- BaCaCu in No. 129: PET-OMAD-S (machine-learned potential) shear modulus (Hill average) 9.93 GPa, Young's modulus (Hill average) 25.68 GPa, elastic constant C11 44.55 GPa, elastic constant C12 9.46 GPa, elastic constant C13 12.15 GPa, elastic constant C33 31.25 GPa
- Y3PdAg2 in No. 123: PET-OMat-S (machine-learned potential) shear modulus (Hill average) 20.13 GPa, Young's modulus (Hill average) 55.02 GPa, elastic constant C11 82.86 GPa, elastic constant C12 57.99 GPa, elastic constant C13 62.82 GPa, elastic constant C33 87.04 GPa
- Sn3Ge3Se3STe2 in No. 8: PET-OMAD-S (machine-learned potential) shear modulus (Hill average) 21.09 GPa, Young's modulus (Hill average) 53.82 GPa, highest zone-centre vibration of the computed cell 212.1 cm⁻¹, energy of mixing from Sn3Ge3Se4Te2 and Sn3Ge3S4Te2 in the Cm structure -1.748 meV/atom, Poisson's ratio (Hill average) 0.276, longitudinal speed of sound in a polycrystal 3.374 km/s
- In2Ga3N2As3 in No. 44: MACE-MPA-0 (machine-learned potential) (remark: doubtful: it relaxed to a cell whose proportions differ from the given one's by over 8%) shear modulus (Hill average) 25.36 GPa, Young's modulus (Hill average) 68.26 GPa, Poisson's ratio (Hill average) 0.346, Vickers hardness (empirical estimate) 3.829 GPa, longitudinal speed of sound in a polycrystal 4.326 km/s, transverse speed of sound in a polycrystal 2.100 km/s
- LaNiGe in No. 187: PET-OMat-S (machine-learned potential) shear modulus (Hill average) 20.67 GPa, Young's modulus (Hill average) 57.19 GPa, elastic constant C11 119.6 GPa, elastic constant C12 88.80 GPa, elastic constant C13 61.20 GPa, elastic constant C33 93.45 GPa
- BaAuZn2Sn in No. 107: PET-MAD-S 1.6 (machine-learned potential) shear modulus (Hill average) 20.68 GPa, Young's modulus (Hill average) 55.30 GPa, elastic constant C11 94.38 GPa, elastic constant C12 26.70 GPa, elastic constant C13 47.42 GPa, elastic constant C33 77.64 GPa
- Mo2NiAl3 in No. 166: PET-OMat-S (machine-learned potential) shear modulus (Hill average) 109.5 GPa, Young's modulus (Hill average) 266.7 GPa, elastic constant C11 279.6 GPa, elastic constant C12 55.07 GPa, elastic constant C13 101.3 GPa, elastic constant C33 377.6 GPa
- Ca2SnF8 in C2/m: SevenNet-0 (machine-learned potential) shear modulus (Hill average) 23.64 GPa, Young's modulus (Hill average) 62.26 GPa, Poisson's ratio (Hill average) 0.317, longitudinal speed of sound in a polycrystal 4.917 km/s, transverse speed of sound in a polycrystal 2.547 km/s, elastic Debye temperature 347.8 K
- Rb3MoO3F3 in No. 146: DFT (PBEsol) shear modulus (Hill average) 12.63 GPa, Young's modulus (Hill average) 33.47 GPa, elastic constant C11 54.12 GPa, elastic constant C12 29.33 GPa, elastic constant C13 23.75 GPa
- Mo4Cr in No. 87: SevenNet-l3i5 (machine-learned potential) shear modulus (Hill average) 39.19 GPa, Young's modulus (Hill average) 111.4 GPa, elastic constant C11 285.8 GPa, elastic constant C12 211.0 GPa, elastic constant C13 202.8 GPa, elastic constant C33 314.6 GPa
- LaRh2Si2N in No. 139: PET-OMAD-S (machine-learned potential) shear modulus (Hill average) 70.67 GPa, Young's modulus (Hill average) 186.4 GPa, elastic constant C11 232.9 GPa, elastic constant C12 134.9 GPa, elastic constant C13 120.6 GPa, elastic constant C33 342.9 GPa
- Sr2SnO2SeS in No. 8: SevenNet-l3i5 (machine-learned potential) shear modulus (Hill average) 20.81 GPa, Young's modulus (Hill average) 54.36 GPa, highest zone-centre vibration of the computed cell 542.6 cm⁻¹, energy of mixing from Sr2SnO2S2 and Sr2SnO2Se2 in the C2/m structure 4.467 meV/atom, Poisson's ratio (Hill average) 0.306, longitudinal speed of sound in a polycrystal 3.916 km/s
- aluminum orthoniobate (AlNbO4) in No. 216: DFT-LDA shear modulus (Hill average) 18.98 GPa, Young's modulus (Hill average) 53.46 GPa, elastic constant C11 113.3 GPa, elastic constant C12 89.10 GPa, elastic constant C44 25.70 GPa
- NaIn2SbTe2 in No. 119: DFT (PBEsol) shear modulus (Hill average) 6.78 GPa, Young's modulus (Hill average) 18.82 GPa, elastic constant C11 51.39 GPa, elastic constant C12 11.38 GPa, elastic constant C13 21.24 GPa
- NaFeO6I in No. 149: DFT (PBEsol) shear modulus (Hill average) 31.42 GPa, Young's modulus (Hill average) 80.51 GPa, elastic constant C11 206.7 GPa, elastic constant C12 95.97 GPa, elastic constant C13 17.96 GPa, elastic constant C33 47.61 GPa
- Zn4Se3Te in No. 121: MACE-MPA-0+D3(BJ) (machine-learned potential) shear modulus (Hill average) 24.24 GPa, Young's modulus (Hill average) 64.14 GPa, elastic constant C11 80.34 GPa, elastic constant C12 50.90 GPa, elastic constant C13 51.35 GPa, elastic constant C33 76.35 GPa